Calculated properties

r²SCAN+rVV10 gives a Pca2_1 HfO<sub>2</sub> (001) slab in vacuum (6 cation layers) (1 by 2 cell, polar axis c, positive face takes up 3 OH⁻ and negative face an equal number of H⁺ per 52 Å² cell) (remark: not checked against measurements) a change from the bulk in the spacing between cation layers 1 and 2 (counted from the polarization's positive face) of 0.2 %, a change from the bulk in the spacing between cation layers 2 and 3 (counted from the polarization's positive face) of 0.5 %, a change from the bulk in the spacing between cation layers 3 and 4 (counted from the polarization's positive face) of 0.3 %, a change from the bulk in the spacing between cation layers 4 and 5 (counted from the polarization's positive face) of 0.7 % and a change from the bulk in the spacing between cation layers 5 and 6 (counted from the polarization's positive face) of 0.1 %.

r²SCAN+rVV10 predicts that wurtzite AlN with a pair of Sc atoms on Al sites at the 180° domain wall on (10-10) (zigzag IDB*, defect charge 0 e, positions (0.333, 0.667, 0) and (-0.333, 0.333, 0.5) in fractions of the non-polar parent unit cell, 1 defect/93 Å² of domain wall, wall constrained to stay flat while moving) (remark: not checked against measurements) has a highest overall climb for the wall to pass the defect (easier direction) of 3.260 eV, a highest overall climb for the wall to pass the defect (harder direction) of 3.262 eV and a barrier for the same area of wall without the defect of 3.109 eV.

DFT-r2SCAN predicts that one additional H atom incorporated in an amorphous Ti<sub>35</sub>Al<sub>15</sub>N<sub>50</sub> matrix (in one cell, at the highest saddle of the easiest endless path, with nearby atoms Ti 1.73, Ti 1.84, N 2.23 Å away) (remark: a learned potential made the glass) has a Bader charge of H of -0.64 e, a rough partial volume of H of 3.4 Å³, a change in the cell's magnetic moment on adding H of 0.21 μB and a largest displacement of a host atom (one of N) of 1.41 Å.

B3LYP-D4/C-PCM predicts that the third transition state in the aqueous cleavage of the Si-N bond of Si(OH)3-N(SiH3)2 (a cluster model of silicon nitride) by HF with acetic acid (3 further explicit waters, etchant at 1 mol/L, its parts already together, associative path; at this point: Si-N breaks) has a Si-N distance (bond to the leaving group) of 2.404 Å and a magnitude of the imaginary frequency of 203 cm-1.

DD-r²SCAN predicts that the titanium–hydrogen complex (Ti<sub>Al</sub>–H<sub>i</sub>) in wurtzite AlN (charge-state-specific ground-state geometry) (remark: the pair may not be bound; not checked against measurements) has a relaxation volume (charge +2, Fermi level at the valence band top) of 5.8 Å³, a relaxation volume (charge +2, Fermi level at the conduction band bottom) of 19.9 Å³, a slope of the formation energy with tensile biaxial strain in the (001) plane (charge +2, Fermi level at the valence band top) of 68 meV/%, a slope of the formation energy with tensile strain under uniaxial stress along [100] (charge +2, Fermi level at the valence band top, minimum over orientations) of -5 meV/% and a slope of the formation energy with tensile strain under uniaxial stress along [100] (charge +2, Fermi level at the valence band top, maximum over orientations) of 42 meV/%.

DFT-r2SCAN predicts that slip by 1/2[1-10] on the (110) plane in AlAs in F-43m (remark: not checked against measurements) has a unstable stacking fault energy (relaxed only along the normal) of 1618 mJ/m², a fraction of the slip at the energy's maximum (relaxed only along the normal) of 0.5 and a greatest restoring stress (relaxed only along the normal) of 13.43 GPa.

r²SCAN-D4/SMD//B3LYP-D4 with 12 explicit outer waters predicts that the aqueous equilibrium [Cu(H2O)4]⁺ + CH4N2O ⇌ [Cu(CH4N2O)(H2O)2]⁺ + 2 H2O (ligand, in any protonation state: urea) (remark: the same calculation in ωB97M-V/SMD missed its lab check; the method's mean absolute error on like measurements is 1.9 log units) has a log10 of the binding constant at 25 °C of 1.3.

r²SCAN+rVV10//rev-vdW-DF2 predicts that the surface reaction Zn(C<sub>2</sub>H<sub>5</sub>)<sub>2</sub>_ads → Zn(C<sub>2</sub>H<sub>5</sub>)_ads + C<sub>2</sub>H<sub>5</sub>_ads on Mo(110) with a Zn precoverage of 14.3 × 10¹⁴ atoms/cm² (A = 1.12 nm²) (remark: the same calculation in rev-vdW-DF2 missed its lab check on clean surfaces' barriers) has an activation barrier from the adsorbed reactant of 0.14 eV, an energy of the transition state relative to the gas-phase reactant of -0.84 eV and an energy of the transition state less that on the clean surface, both relative to the gas of 1.09 eV.